Calculated properties

Formula & Symmetry & System & Theory & Work function [eV] \\
\hline
(112)-oriented AcCuSb$_2$ surface & No. 129 & - & r²SCAN+rVV10 & 3.97 \\
(105)-oriented CoPt$_2$Al$_2$ surface & No. 139 & no spin & DFT (PBEsol) & 5.09 \\
(111)-oriented CaNiSi$_2$ surface & No. 63 & no spin & DFT (r2SCAN) & 4.14 \\
(111)-oriented Ir$_3$PdSi$_2$ surface & No. 115 & - & DFT (r2SCAN) & 5.15 \\
(110)-oriented ThRu surface & No. 221 & - & DFT (r2SCAN) & 3.19 \\
(11$\bar{2}$0)-oriented Lu$_2$ZrWRu$_4$ surface & No. 166 & - & DFT (r2SCAN) & 4.02 \\
(211)-oriented Ta$_4$WGe$_3$ surface & No. 140 & - & DFT (r2SCAN) & 4.39 \\
ZnTa3Se6 & P6322 & (0001) surface & DFT (r2SCAN) & 4.44 \\
Ta3C2 & P-3m1 & (10-11) surface & DFT (r2SCAN) & 3.83 \\
BaCuGa & P63/mmc & (10-12) surface & DFT (r2SCAN) & 2.80 \\
(110)-oriented Mn$_3$P surface & No. 82 & - & DFT (r2SCAN) & 3.85 \\
(100)-oriented BaIr$_2$P$_4$ surface & No. 139 & - & DFT (r2SCAN) & 3.78 \\